Computed values

crystal  symmetry  case  method  remark  result
Rh₃Al  P6₃/mmc, no. 194  -  PBEsol  -  volume 14 Å³ per atom
TiO  P6̄m2, no. 187  -  PBEsol+DMFT  -  largest lasting moment of a d shell in the paramagnet 0.041 μB; largest instantaneous moment of a d shell 1.450 μB
SrAsH  P2₁/m, no. 11  -  PBEsol  -  calculated smallest direct gap 0.497 eV
Hf₃S₂Se₂Te₂  P3m1, no. 156  -  rVV10  without LO-TO splitting  top optical phonon 277 cm⁻¹
ordered HfSi₀.₅Ge₀.₅O₄  C222, no. 21  -  HSE06  -  calculated band gap 5.3 eV
LiZn2GaO4  I-42m  -  HSE06  -  calculated smallest direct gap 3.559 eV; hole mass (harmonic mean over directions) 0.900 m_e
ordered InAs₀.₇₅Sb₀.₂₅  Pmm2, no. 25  -  HSE06  without LO-TO splitting  top optical phonon 220 cm⁻¹
TiCuZn  P4mm, no. 99  in the TiRhZn lattice  AM05  -  net moment 0.1 μB per atom
Zr₄CN₃  I4/mmm, no. 139  -  OFR2  -  volume 12 Å³ per atom
Au₂PdCuIn₂  C2, no. 5  -  LDA  doubtful: it includes the strain energy of another functional's geometry  energy of formation -0.2 eV per atom
4Hb-TaS₂  P6₃/mmc, no. 194  (0001) biaxial strain, ε = -1%  r²SCAN+D3(BJ)  -  lowest optical phonon at the zone centre (negative if imaginary) 19.47 cm⁻¹
Hg7Se3Te4  R3m  -  rMS-RPBEl  doubtful: it includes the strain energy of another functional's geometry  energy of formation -0.2 eV per atom
ScRhPd2  P4/mmm  -  HSE06  without LO-TO splitting  top optical phonon 223 cm⁻¹
Mo₂WN₆  C222, no. 21  -  PBEsol  -  volume 21 Å³ per atom
BTeF  P3m1, no. 156  -  PET-MAD-S 1.6+D3(BJ) (machine-learned potential)  -  shear modulus (Hill average) 23.96 GPa; Young's modulus (Hill average) 58.01 GPa; elastic constant C11 132.7 GPa; elastic constant C12 28.32 GPa; elastic constant C13 2.85 GPa; elastic constant C33 35.56 GPa
Co₂PtNiAl₂  P4mm, no. 99  -  BEEF-vdW  without LO-TO splitting  top optical phonon 361 cm⁻¹